First-principles data

Formula, Symmetry, System, Method, Lattice constant a [Å], Lattice constant b [Å], Lattice constant c [Å], Mean distance from the doped site to its 4 nearest neighbours [Å], Change in volume per atom [%]
orthorhombic As3 Ga4 In4 Sb5, Pmm2, "S dopant on an As site (S(As)) (site 3 of 3), 1 in 6", r²SCAN, 4.408, 4.372, 24.53, 2.598, 0.165